DFT results

GaRh2Sr2 (C2/c, #15) by r2SCAN meta-GGA -> optical absorption per unit volume of a small spherical particle in water between 400 and 700 nm 19 μm²/μm³, optical absorption per unit volume of a small spherical particle in water between 700 and 1350 nm 6.6 μm²/μm³
Sc2MgIn2 (P4/mbm) by r2SCAN meta-GGA -> width of the hyperbolic frequency range 0.00 eV, average interband ε₂ between 800 and 2500 nm 34
RhTl2Br6 (Fm-3m, #225) by r2SCAN+rVV10 -> formation enthalpy -0.67 eV/atom
ScY2LaS6 (R3, #146) by HSE06 hybrid DFT -> calculated direct gap E_g^dir 3.46 eV, calculated electronic band gap E_g with SOC included 3.27 eV